With harmonic transition-state theory on r²SCAN+rVV10//rev-vdW-DF2, we obtain for the reaction SiH2Cl2* → SiHCl2* + H* on Si-terminated ZrSi2(021) (axes c < a < b) (remark: the same calculation in rev-vdW-DF2 missed its lab check on barriers) a decadic logarithm of the forward rate coefficient in s⁻¹ at 200 °C of 11.5, a decadic logarithm of the forward rate coefficient in s⁻¹ at 300 °C of 11.6, a decadic logarithm of the forward rate coefficient in s⁻¹ at 400 °C of 11.7, a log10 of the reverse rate constant in s⁻¹ at 300 °C, per site at unit coverages of -0.3 and a log₁₀ of the surface reaction probability per collision from the gas phase at 300 °C of -0.9. With r²SCAN (VASP), we obtain for niobium replacing aluminum at the intrinsic stacking fault on the (111) plane in Al [Fm-3m, #225] a V_rel (far from the fault) of 2.1 Å3. Calculations on an In atom (bonded to 5 O; 2.51 Å from the defect) at an O vacancy holding one H (charge +1; as H on metal; the missing O was bonded to 3 In and 1 Zn; nearest metals In at 2.0 Å, In at 2.3 Å, In at 2.5 Å, Zn at 2.6 Å and Zn at 2.6 Å) in amorphous In-Zn oxide (In:Zn = 1:1) with LAK on r²SCAN geometries (remark: such values missed their lab check, which had only other elements; a learned potential made the glass) yield a ¹¹⁵In nuclear quadrupole coupling constant (C_Q) of 197 MHz. With r2SCAN, we obtain for silicon on Al sites in the Al₃Sc(111) / Ti-terminated TiN(111) coincidence interface (site of lowest segregation energy, one solute atom per 0.87 nm², near-coincidence match of 1:4 surface cells, in-plane rotation 0°, misfit accommodated by straining TiN -3.4% and -3.4%) (remark: an idealized interface, with no sites tried inside the TiN) a distance between the silicon solute and its closest titanium neighbor of 2.71 Å, a distance between the silicon solute and its closest aluminum neighbor of 2.76 Å, a distance between the silicon solute and its closest scandium neighbor of 2.84 Å, a distance between the silicon solute and its closest nitrogen neighbor of 3.71 Å and a site volume of the Si solute from Voronoi tessellation of 16.8 Å3.